DFT results

RPBE on rescaled rev-vdW-DF2 geometries run on substitutional Ag at the Si site 4.9 Å below the Ni/Si-terminated NiSi(111) surface, axes b < a < c (remark: the same calculation in rev-vdW-DF2 missed its lab check on pure metals) finished: reaction energy ΔE for host + Ag(s) → Ag-substituted host + Si(s) = 1.82 eV